YNi4Ga6 in P-6m2, neutral Ni-on-Ga antisite (12-fold site), 33-atom cell, from the pure elements by MS-PBEl (remark: doubtful: it includes the strain energy of another functional's geometry) → ΔE_f 0.63 eV